Calculations on Mo3ReS7Te (Pm, no. 6) with r2SCAN+D3(BJ) yield a density of states within about 0.4 eV of the Fermi level of 0.262 states/eV per atom, a spin polarisation near the Fermi level of 11.18 % and a largest spin moment on one atom of 0.399 μB.
With r²SCAN, we obtain for Cd_Cu in TiCoPtCu (Pmmm, no. 47) (substituted fraction x = 1/8) a density of states within about 0.4 eV of the Fermi level of 0.515 states/eV per atom.
Calculations on V_Cu^{0} (next to 4 Co, 6 Cu and 2 Pt) in Co2PtCu5 (Cmmm, no. 65) (simulation box of 32 atoms) with r²SCAN yield a density of states within about 0.4 eV of the Fermi level of 0.502 states/eV per atom, a spin polarisation near the Fermi level of -41.28 % and a largest spin moment on one atom of 1.980 μB.
With r2SCAN+SOC, we obtain for Te_I in Mo3S3I (R-3, no. 148) (substituted fraction x = 1/4) a density of states within about 0.4 eV of the Fermi level of 0.587 states/eV per atom.
With GGA-PBEsol, we obtain for Vac_Si^{0} (next to 2 Si, 2 Ti, 4 V and 3 Zr) in Zr3Ti3V4Si6 (Amm2, no. 38) (simulation box of 32 atoms) (remark: doubtful: the average over energy may be far from the value at the Fermi level itself, and can even change the other way) a density of states within about 0.4 eV of the Fermi level of 0.750 states/eV per atom.
With BEEF-vdW, we obtain for Cr substituting for Mn in MnRh2Al (Fm-3m) (1 in 8) a density of states within about 0.4 eV of the Fermi level of 0.565 states/eV per atom, a spin polarisation near the Fermi level of 75.68 %, a net spin moment of the cell of 31.53 μB and a largest spin moment on one atom of 3.482 μB.
Calculations on Zr3SiGe2 (C2/c, no. 15) with HSE yield a density of states within about 0.4 eV of the Fermi level of 0.276 states/eV per atom.
Calculations on Y3Pt2Si3 (Cmcm, no. 63) with optPBE-vdW yield a density of states within about 0.4 eV of the Fermi level of 0.406 states/eV per atom.
Calculations on LaZnAl (C2/m, no. 12) with WC yield a density of states within about 0.4 eV of the Fermi level of 0.603 states/eV per atom.
Calculations on V_P^{0} (next to 1 Nb and 5 Ta) in Ta3NbP4 (Imm2, no. 44) (simulation box of 32 atoms) with GGA-PBEsol yield a density of states within about 0.4 eV of the Fermi level of 0.291 states/eV per atom.
With optB88-vdW, we obtain for Ir_Pt (next to 3 Pd and 9 Pt) in Pt6Pd2Cu (P-6m2, no. 187) (16.7% Ir-doped) a density of states within about 0.4 eV of the Fermi level of 1.299 states/eV per atom.
With GGA-PBEsol, we obtain for Ca4Ru2CoIrSn8 (Cm, no. 8) a density of states within about 0.4 eV of the Fermi level of 0.517 states/eV per atom, a shear modulus (Hill average) of 41.10 GPa, a Young's modulus (Hill average) of 105.2 GPa, a highest zone-centre vibration of the computed cell of 206.5 cm⁻¹, an energy of mixing from Ca2RuIrSn4 and Ca2RuCoSn4 in the Amm2 structure of -0.022 meV/atom and a Poisson's ratio (Hill average) of 0.280.
Calculations on FePt2Ni9 (P4/mmm, no. 123) with r²SCAN yield a density of states within about 0.4 eV of the Fermi level of 0.915 states/eV per atom, a spin polarisation near the Fermi level of -66.24 % and a largest spin moment on one atom of 3.194 μB.
With r2SCAN+SOC, we obtain for Mg_Al (next to 8 Al and 4 Ti) in r-TiAl2 (substituted fraction x = 1/16) a density of states within about 0.4 eV of the Fermi level of 0.427 states/eV per atom.
With HSEsol, we obtain for NbVC (C2/m) a density of states within about 0.4 eV of the Fermi level of 0.328 states/eV per atom.
Calculations on H_i^{0} in Au14ZnIn (P4/mmm, no. 123) (simulation box of 32 atoms) with mBEEF yield a density of states within about 0.4 eV of the Fermi level of 0.294 states/eV per atom.
Calculations on a vanadium-for-W substitution in WCr (Pm-3m, no. 221) (12.5% V-doped) with HSE yield a density of states within about 0.4 eV of the Fermi level of 0.366 states/eV per atom.
With r²SCAN, we obtain for RuNi8 (I4/mmm) a density of states within about 0.4 eV of the Fermi level of 0.975 states/eV per atom, a spin polarisation near the Fermi level of -57.47 %, a shear modulus (Hill average) of 106.8 GPa, a Young's modulus (Hill average) of 275.9 GPa, an elastic constant C11 of 397.3 GPa and an elastic constant C12 of 93.66 GPa.
Calculations on H_O (6-fold site) in BaNb4O6 (P4/mmm, no. 123) (substituted fraction x = 1/24) with BEEF-vdW yield a density of states within about 0.4 eV of the Fermi level of 0.261 states/eV per atom.
Calculations on Al substituting for Cr in CrIr3 (Pm-3m) (1 in 8) with GGA-PBEsol yield a density of states within about 0.4 eV of the Fermi level of 0.753 states/eV per atom, a spin polarisation near the Fermi level of 29.17 %, a net spin moment of the cell of 6.678 μB and a largest spin moment on one atom of 1.659 μB.
Calculations on V_Ir^{0} (site 2 of 2) in Ti2Ir2CoCuAl2 (P-4m2, no. 115) (simulation box of 32 atoms) with r²SCAN yield a density of states within about 0.4 eV of the Fermi level of 0.468 states/eV per atom, a spin polarisation near the Fermi level of 29.35 %, a net spin moment of the cell of 5.471 μB and a largest spin moment on one atom of 1.515 μB.
Calculations on Fe2Pt6Ni (Fmmm, no. 69) with GGA-PBEsol yield a density of states within about 0.4 eV of the Fermi level of 0.870 states/eV per atom, a spin polarisation near the Fermi level of -23.30 % and a largest spin moment on one atom of 3.129 μB.
Calculations on Sc4TeSe3 (Pmmm, no. 47) with r²SCAN yield a density of states within about 0.4 eV of the Fermi level of 0.645 states/eV per atom.
With LDA, we obtain for ScTi2Al4 (I4/mmm, no. 139) a density of states within about 0.4 eV of the Fermi level of 0.936 states/eV per atom.